## AuInGeO4 (I-4, tetragonal)
PBEsol+U results
calculated E_gap: 0.00 eV

## RhMn (Pm-3m)
HSE06 results
calculated E_gap: 0.00 eV